Simulation summary

- KLiPdCl6 (potassium lithium palladium chloride) (P312), biaxially strained by -1.6% in the (11-20) plane: PET-OMat-S (machine-learned potential) ΔE vs. the undeformed cell 0.993 meV per atom, average in-plane normal stress (+ tensile, − compressive) -0.374 GPa